DFT results

The Li(i) defect in zinc-blende indium phosphide was studied in r²SCAN+rVV10, where its Q_Bader(Li), q = +1 equals 0.87 e.